orthorhombic Li3NbOCl5 (space group #65) was studied in r2SCAN, of the electrons alone, where its birefringence Δn equals 0.300 and its refractive index equals 1.953. Within r2SCAN, of the electrons alone, at long wavelengths, tetragonal Cs2K8U5O20 (space group #139) is found to have a birefringence Δn of 0.233 and a refractive index of 1.909.